PBEsol gives BaCa in Pm-3m a mean linear thermal expansion at 300 K in the full quasi-harmonic approximation by PBEsol of 21.6 10⁻⁶/K and a share of the other modes' expansion at 300 K that stiffening modes cancel, by PBEsol of 0.0 %.